YPdAu4 (space group R3m); HSE06; formation enthalpy -0.59 eV per atom
Li2PtH6 (lithium hexahydridoplatinate(IV)) (space group Fm-3m), [110] axis strained uniaxially by +1%; PBEsol; strain energy 0.086 meV/atom; stress along the uniaxial loading direction (positive for tension) 0.645 GPa